[r²SCAN] ZrTa2AlC2 [#194]: crystallographic density Dx = 10.02 g/cm³, energy relative to the most stable decomposition products = 6 meV atom⁻¹, cohesive energy = 7.48 eV atom⁻¹, density of states at the Fermi level = 0.24 per eV per atom
[r²SCAN] YAG (YAG) [#230]: crystallographic density Dx = 4.55 g/cm³, energy relative to the most stable decomposition products = -22 meV atom⁻¹, cohesive energy = 6.80 eV atom⁻¹; vs expt.: density 4.55 g/cm³ (YAG)